formula & space group & system & functional & remark & result \\
\hline
YAlGe & Cmcm & - & r2SCAN & - & minimum over directions of the r2SCAN phonon-limited resistivity ρ at room temperature 14.11 μΩ cm; resistivity ratio of the least conductive to the most conductive direction at the r2SCAN level 2.00; r2SCAN electron-phonon resistivity at 77 K in the Ziman approximation 2.45 μΩ cm; phonon-limited (1/ρ)(dρ/dT) at room temperature from r2SCAN 0.371 % per K; electron transport lifetime τ_tr at room temperature (Drude model, r2SCAN) 15.2 fs; intraband plasma energy at the r2SCAN level 4.19 eV \\
MgMnTe₂ & I4̄2d & temperature: 300 & Boltzmann equation in r²SCAN & without scattering by spins & avg. lattice thermal conductivity (LTC) at room temperature with the r2SCAN meta-GGA 12.0 W m-1 K-1; r2SCAN BTE phonon thermal conductivity κ_ph in the direction of poorest heat conduction at room temperature 11.78 W m-1 K-1; ratio of largest to smallest principal lattice thermal conductivity at room temperature from the phonon Boltzmann equation at the r²SCAN level 1.03 \\